rev-vdW-DF2 predicts that the band of the rock of SiH3 bonded to Si (mixed with the motion of the slab's own bonds; 2 modes per cell) at the reacting site after the step SiH4(g) → SiH3* + H* (at two bonded surface atoms (bare Si and bare Si)) on Si(110) covered with hydrogen except at the reacting site (1.3 nm² supercell) (remark: not checked against measurements; the product may have lower forms) has an out-of-plane IR intensity per cell of 1.1 km/mol.